According to r2SCAN, the (11-20) surface of Ag5Al3 (space group R3m) (5.8 Å film) has a density of states within about 0.2 eV of the Fermi level of 0.261 states/eV per atom.
According to PBEsol, Ti7PtAg4 (space group C2/m) (remark: doubtful: the cell and its end members may not have kept one structure) has an energy of mixing from Pt2Ag and Ti2Ag in the Cmmm structure of -152.2 meV/atom.
According to SOGGA, SnBi4SiO10 (space group Cm, No. 8) (remark: doubtful) has a mean electron mass of 0.57 m_e.
At the LDA level, Cu substituting for Ag in RhAgTe4 (space group P2/m) (1 in 4) shows a density of states within about 0.4 eV of the Fermi level of 0.387 states/eV per atom.
At the HSE06 level, the (100) surface of TaNb2Si2 (space group P4/mbm) (13.4 Å film) shows a calculated band gap of 0.00 eV.
At the r2SCAN level, a neutral missing Pt atom in PtIr5W2 (space group Amm2, No. 38) (32-atom host supercell, chemical potentials taken from the elemental phases) shows a defect formation energy of 1.88 eV.
At the LDA level, the (11-20) surface of Mg2Cd3S4Se (space group R3m) (8.2 Å film) (remark: doubtful: it includes the strain energy of another functional's geometry) shows a surface energy of 0.63 J/m2.
At the r2SCAN level, WVO5 (space group P1, No. 1) shows a volume of 12.9 Å³/atom.
According to rev-vdW-DF2, the AlAgPdHf (110) surface (space group F-43m, No. 216) (6.8 Å thick film) has a work function of 4.42 eV.
According to r2SCAN+D3(BJ), a neutral missing Sr atom (site 2 of 2) in CaSr3F8 (space group I4/mmm, No. 139) (supercell of 48 atoms) has a net spin moment of the cell of 2 μB and a largest spin moment on one atom of 0.206 μB.
At the PBEsol level, Te substituting for As in BiAsSe (space group Pnma) (1 in 8) shows a density of states within about 0.4 eV of the Fermi level of 0.247 states/eV per atom.
According to HSE06, the SnCdNa2S4 (100) surface (space group I-4, No. 82) (16.1 Å thick film) has a calculated band gap of 2.95 eV.
According to mBEEF, ScZrSe3 (space group P-6c2) has an energy of formation of -1.60 eV/atom.
According to r2SCAN, a Zn atom occupying an Al lattice site in AlV7 (space group R-3m, No. 166) (substituted fraction x = 1/4) has a substitution energy of 0.67 eV.
At the r2SCAN level, a K atom occupying a Ba lattice site (next to 1 Cu and 3 Ga) in Ga2CuBa8 (space group C2/m, No. 12) (6.25% K doping) shows a lattice constant a of 21.20 Å, a lattice constant b of 5.684 Å, a lattice constant c of 8.090 Å, a mean distance from the doped site to its 4 nearest neighbours of 3.710 Å and a change in volume per atom of -0.012 %.
According to PBEsol+SOC, Au2HoSi2 (space group I4/mmm, No. 139) has a net moment of 0.68 μB/atom.
At the r2SCAN level, substitutional Co in fcc Fe (space group Fm-3m, No. 225) (12.5% Co doping) shows a density of states within about 0.4 eV of the Fermi level of 0.911 states/eV per atom, a spin polarisation near the Fermi level of -72.09 %, a net spin moment of the cell of 21.4 μB and a largest spin moment on one atom of 2.907 μB.
According to r2SCAN, a (110) film of NiAlP (about 12 Å thick (on the ordered crystal's own axes), with Tl for the outermost Al) has a work function of 4.09 eV.
At the MACE-MPA-0 (machine-learned potential) level, Au4Sr5Ge (space group P4/mmm, No. 123) shows an elastic constant C44 of 17.36 GPa, a Poisson's ratio (Hill average) of 0.284, a longitudinal speed of sound in a polycrystal of 2.738 km/s, a transverse speed of sound in a polycrystal of 1.503 km/s and an elastic Debye temperature of 162.9 K.
At the PBEsol level, a neutral missing Se atom (site 2 of 8) in ZnCd7Se8 (space group Cm, No. 8) (32-atom host supercell, chemical potentials taken from the elemental phases) shows a defect formation energy of 2.65 eV.
According to r2SCAN, Ru6Ge2Si (space group P-62m, No. 189) has a volume of 13.5 Å³/atom.
At the PBEsol level, Au substituting for Fe in MnFe2Al (space group I4/mmm) (1 in 16) (remark: doubtful: the moment doesn't fit the electron count, so bands are partly filled on this k-mesh) shows a calculated gap between filled and empty levels of 0.000 eV.
According to MACE-MPA-0 (machine-learned potential), the Sn2NiMg (100) surface (space group Cmmm, No. 65) (6.9 Å thick film) has a surface energy of 0.69 J/m2.
According to HSE06, the Mo3NbTi2 (010) surface (space group Amm2, No. 38) (6.5 Å thick film) (remark: doubtful: it includes the strain energy of another functional's geometry) has a surface energy of 2.74 J/m2.